DFT results

r²SCAN run on a-Ga-Zn-O (Ga:Zn = 1:1) containing an Cl_i defect, at a site where it rests at charge -1 as a chloride ion, with Cl bonded to Zn at 2.26 Å, Zn at 2.38 Å, Ga at 2.67 Å, Fermi level at the conduction band minimum, against ½Cl2 (remark: a learned potential made the glass; not checked against measurements; one site in one model) finished: energy required to form the defect in charge state -1 = -0.92 eV
PBE0-D3(BJ)//ωB97X-D3(BJ) run on dissociative ionization of gas-phase MgI(NH2) by electron impact to give Mg(NH2)⁺ + I + 2e⁻ (remark: not checked against measurements) finished: E_th (thermochemical, 0 K) = 10.65 eV
HSE06 on r²SCAN geometries (VASP) run on GaSb (gallium(III) antimonide) (space group F-43m), Zn substituting for Ga at the (110) antiphase boundary, charge state -1 (remark: not checked against measurements) finished: segregation energy at the site closest to the fault plane (negative = bound) = 0.229 eV, segregation energy at the lowest-energy site near the fault (negative = bound) = -0.023 eV
ωB97M-V//ωB97X-D3(BJ) run on gas-phase oxidative addition Ir(EtCp) + CH4 → IrH(EtCp)(CH3) finished: Eckart transmission coefficient at 100 °C for the highest-energy transition state of the singlet path = 1, Eckart transmission coefficient at 200 °C for the highest-energy transition state of the singlet path = 1, Eckart transmission coefficient at 300 °C for the highest-energy transition state of the singlet path = 1, Eckart transmission coefficient at 400 °C for the highest-energy transition state of the singlet path = 1
r²SCAN run on a-InGaZnO4 cooled at a rate of 270 × 10¹² K/s, Ga atom (bonded to 4 O; 3.87 Å from the defect) at an O vacancy holding one H (charge -1; as H on metal; the missing O was bonded to 1 In, 1 Ga and 2 Zn; nearest metals Ga at 1.9 Å, In at 2.2 Å, Zn at 2.2 Å, Zn at 2.7 Å and Zn at 3.6 Å) (remark: not checked against measurements; a learned potential made the glass; it may ionize in a larger cell; metals trap two of the electrons, and in HSE06 such forms are almost never as stable as charge +1; without the cell's charged background, about 0.2 eV higher per unit of positive charge; with the core hole its sign may differ) finished: initial-state Ga 1s binding energy relative to the average for gallium in the defect-free film = -0.21 eV, defect-induced initial-state shift in the Ga 1s binding energy of the same atom = -0.19 eV
PBE0-D3(BJ)//ωB97X-D3(BJ) run on gaseous aniline finished: VIE = 7.84 eV, adiabatic IP = 7.51 eV
r²SCAN run on Ru (ruthenium metal) (space group P63/mmc), neutral vacancy (remark: not checked against measurements) finished: formation energy = 2.82 eV
r²SCAN+rVV10 on r²SCAN geometries run on Al_i in amorphous Nb2O5, charge state +3, E_F at midgap, averaged over the lowest-energy site of each cell (remark: not checked against measurements; a learned potential made the glass) finished: formation energy in the Al-rich limit (bulk Al reference) = -6.78 eV, solution energy relative to a free Al atom = -10.52 eV
transition-state theory on rev-vdW-DF2//r²SCAN+rVV10 run on amorphous SiO2 surface with an OH density of 4.1 nm⁻², (cyclopentadienyl)trimethoxohafnium adsorbed on a full inhibitor layer of (dimethylamino)trimethylsilane (bound by SiMe3(NMe2) + H* → SiC3H9* + C2H7N; 2.8 per nm²), less one molecule per cell,, surface cell area 1.45 nm² (remark: not checked against measurements; one patch of a glass that a learned potential made; the slab has a lower form; with estimated vibrations) finished: log10 of the molecular desorption rate constant in s⁻¹ at 150 °C = 12.5
optB88-vdW//rev-vdW-DF2 run on the reaction SiFI3* → SiFI2* + I* on Si-terminated C54-TiSi2(111) (remark: the same calculation in rev-vdW-DF2 missed its lab check) finished: activation energy from the adsorbed reactant = 0.15 eV, transition-state energy referenced to the vapour-phase reactant = -0.60 eV
LAK on r²SCAN geometries run on Ga-Zn-O in the amorphous phase (Ga:Zn at. ratio 1:5), O atom (bonded to 4 Zn; 3.21 Å from the defect) at interstitial H (charge -1; as a hydroxyl; nearest metals Zn at 2.5 Å, Zn at 2.5 Å, Zn at 2.6 Å, Zn at 2.6 Å and Zn at 3.1 Å) (remark: such values missed their lab check; a learned potential made the glass; metals trap two of the electrons, and in HSE06 such forms are almost never as stable as charge +1; includes a lasting rearrangement of the glass) finished: ¹⁷O quadrupole coupling constant (C_Q) = 2.30 MHz
r²SCAN run on fcc Rh Σ9 (221)[1-10] symmetrical tilt grain boundary containing Si, Rh-site substitution, solute areal density 4.62 nm⁻² finished: smallest distance between an silicon atom and any rhodium atom = 2.33 angstrom, minimum Si–Si separation = 2.69 angstrom, Bader-analysis charge state of the silicon solute (negative = electrons gained) = 1.15 e, segregation-induced normal expansion of the grain boundary, relative to the undecorated boundary = -0.25 angstrom